Calculated properties

| Compound | System | Method | Remark | Result |
|---|---|---|---|---|
| BH₃/(2×2)-O/Ru(0001) with a quarter monolayer of hcp-site O | coverage 0.99 per nm², intact | RPBE | at best metastable, as a reacted form is lower in r2SCAN+rVV10 | shortest bond from adsorbate B to surface Ru 2.19 Å |
| B₂H₆/RuAl(110) adsorption system with a bare substrate | coverage 1.00 per nm², intact | rev-vdW-DF2 | at best metastable, as a reacted form is lower in r2SCAN+rVV10 | shortest bond from adsorbate B to surface Ru 2.23 Å |
| BN adsorbed on CsCl-type RuSi(110) with Ru/Si termination | - | rev-vdW-DF2 | the surface itself rearranges | shortest bond from adsorbate B to surface Ru 1.98 Å; shortest bond from adsorbate B to surface Si 2.44 Å; shortest bond from adsorbate N to surface Si 1.72 Å; B-N bond length within the adsorbate 1.34 Å |